Computed values

Compound  Space group  Theory  Result
BaScMg2  #123  r2SCAN  plasma frequency ωp 3.39 eV; square root of the mean-square Fermi velocity 4.04 ×10⁵ m/s; bulk resistivity × electron mean free path 18.3 ×10⁻¹⁶ Ω m²; smallest principal plasma frequency 2.84 eV; largest principal plasma frequency 3.64 eV; resistivity scaling figure of merit ρλ for the best axis 16.4 ×10⁻¹⁶ Ω m²
PbCrSn2Cl8  #2  HSE06  calculated Eg 2.8 eV